r2SCAN+rVV10 gives the etch step (*Si)SiF3 + HCl(g) → *SiH + SiClF3(g) (HCl breaking the last Si-Si back bond; once the site has reacted with 2 F2) on F-terminated Si(100)-(2×1) (one F per dimer atom) (1.18 nm² cell) (remark: its k-points omit Γ, so the gap may be too wide; may include the relief of strain in an etched pit) a highest occupied energy level of the slab relative to vacuum after the reaction step and removal of any gaseous product of -6.77 eV and a lowest unoccupied energy level of the slab relative to vacuum after the reaction step and removal of any gaseous product of -5.15 eV.
r2SCAN+rVV10 gives a full inhibitor layer of bis(dimethylamino)dimethylsilane (bound by SiMe2(NMe2)2 + H* → SiC4H12N* + C2H7N) on amorphous HfO2 with 6.7 OH per nm² (1.19 nm² cell, 1.7 molecules per nm²) (remark: one patch of a glass that a learned potential made; sensitive to the site; the full layer is bonded otherwise than a lone molecule) a top of the occupied states of the slab on the absolute (vacuum) energy scale of -5.40 eV and a lowest unoccupied eigenvalue of the slab, aligned to the vacuum level of -1.07 eV.
r2SCAN+rVV10 gives α-cristobalite SiO2(101) with 4.9 single silanols per nm², after adsorbing 3.7 HF per nm² (1.63 nm² cell) an energy of the slab's highest occupied electronic state, with the vacuum level at zero of -8.10 eV and a slab E$_C$ relative to the vacuum level of -1.90 eV.
r2SCAN+rVV10 gives the etch step (*N)(*O)2Si(NH2) + HF(g) + H2O(g) → (*N)(*O)2SiF + H2O(g) + NH3(g) (HF replacing NH2, with H2O as the proton's relay) on amorphous Si$_2$N$_2$O with NH$_2$, OH and NH surface densities of 1.7, 3.4 and 3.4 nm⁻², respectively (at the Si that starts bonded to O at 1.63, O at 1.64, N at 1.71 and N at 1.72 Å, whose 1.71 Å bond breaks, 1.18 nm² cell) (remark: one patch of a glass that a learned potential made; one site of one small amorphous model; the surface is metastable, as it has a lower form) a pre-reaction highest occupied energy level of the slab with respect to vacuum of -5.58 eV and a slab conduction band minimum (CBM) including surface states, relative to vacuum, before reaction of -1.15 eV.
r2SCAN+rVV10 gives the etch step (*N)2(*NH)SnF + HF(g) + H2O(g) → (*N)2SnF2···*NH2 + H2O(g) (HF adding across the Sn-N back bond (to *NH), with H2O as the proton's relay; Sn in place of the reacting Si atom) on (0001)-oriented β-Si$_3$N$_4$ covered by NH$_2$ and NH species at respective areal densities of 6.0 and 6.0 per nm² (1.50 nm² cell) a highest occupied energy level of the slab relative to vacuum after the reaction step and removal of any gaseous product of -4.70 eV, a lowest unoccupied energy level of the slab relative to vacuum after the reaction step and removal of any gaseous product of -1.01 eV and a change in perpendicular dipole moment per cell from the starting surface to the end of the step (positive towards the vacuum, any evolved gas removed) of -0.13 e Å.
HSE06//r2SCAN+rVV10 gives F-adsorbed Ge(100) (θ = 15.6 F/nm², clean starting surface: p(2×2), buckled dimers) (1.28 nm² cell) (remark: a rebuilt layer, which a real surface needn't reach; r2SCAN+rVV10 missed its lab check on level shifts) an energy of the slab's highest occupied electronic state, with the vacuum level at zero of -8.05 eV and a slab E$_C$ relative to the vacuum level of -6.15 eV.
HSE06//r2SCAN+rVV10 gives hydroxylated α-Al2O3(0001), with 15.3 bridging OH per nm², after adsorbing 1.5 HF per nm² (1.37 nm² cell) (remark: a rebuilt layer, which a real surface needn't reach) an energy of the slab's highest occupied electronic state, with the vacuum level at zero of -6.70 eV and a slab E$_C$ relative to the vacuum level of -0.68 eV.